Simulation summary

Task: estimate the GGA-PBEsol result for Al₄PAs₃ (Pmm2) (+2% isotropic strain within the (001) plane).
Answer: volume 22.7 Å³ per atom

Task: estimate the PET-OMat-S (machine-learned potential) result for HfCoNiSi₂ (I4̄m2) (-1.5% isotropic strain within the (100) plane).
Answer: volume 13.2 Å³ per atom